DFT results

| Compound | System | Method | Result |
|---|---|---|---|
| one Kr atom on free-standing monolayer h-BN with a 13-atom hole (the three rings about one B) whose 9 rim atoms each carry one H | physisorbed | r2SCAN+rVV10 | distance along the surface normal from the sheet mid-plane 1.13 Å; distance to the defect center projected onto the sheet plane 0.14 Å; Kr Bader charge 0.01 e; nearest-neighbour Kr(guest)–H(sheet) separation 3.12 Å; maximum atomic displacement in the sheet 0.09 Å; net spin magnetisation 0.00 μ_B |
| one cadmium atom on an unsupported 1T-PtS2 monolayer with two sulfur vacancies, one on each side, at the closest possible distance | TS for passing through the sheet | r2SCAN+rVV10 | atom–sheet distance, measured from the sheet's mid-plane 1.51 Å; Bader charge on the Cd atom 0.60 e; Hirshfeld atomic spin moment, Cd 0.10 μ_B; M_tot 0.0 μ_B; minimum Cd–Pt distance 2.59 Å; energy penalty for distorting the sheet 2.29 eV |